Computed values

W2Co3Cu in R-3m, No. 166 (at the lattice parameters of Nb2Co3Cu) was studied in DFT (r2SCAN) (remark: doubtful: the cells may be in different spin or electronic states, so their differences needn't come from the stated change; without LO-TO splitting), where its highest-frequency Γ mode without LO–TO splitting equals 412 1/cm. GaAl2N3 in P4/nmm (at 10 GPa) was studied in DFT (r2SCAN) (remark: without LO-TO splitting), where its highest-frequency Γ mode without LO–TO splitting equals 861 1/cm. Within DFT (r2SCAN), MgCdO2 in R-3m (remark: without LO-TO splitting) is found to have a highest-frequency Γ mode without LO–TO splitting of 517 1/cm. half-Heusler ZrCoAs (biaxially strained by -2.4% in the (001) plane) was studied in DFT (PBEsol) (remark: without LO-TO splitting), where its highest-frequency Γ mode without LO–TO splitting equals 277 1/cm. Within DFT (r2SCAN), ScCa2BiO6 in R3, No. 146 (remark: without LO-TO splitting) is found to have a highest-frequency Γ mode without LO–TO splitting of 674 1/cm. chlorine monofluoride in P2_1/c, No. 14 (1.5 GPa) was studied in HSE06+D3 (remark: without LO-TO splitting), where its highest-frequency Γ mode without LO–TO splitting equals 779 1/cm. Within BEEF-vdW, AgI3 in R-3m, No. 166 (remark: without LO-TO splitting) is found to have a highest-frequency Γ mode without LO–TO splitting of 120 1/cm. MgIrCuGa in F-43m was studied in DFT (r2SCAN) (remark: without LO-TO splitting), where its highest-frequency Γ mode without LO–TO splitting equals 318 1/cm.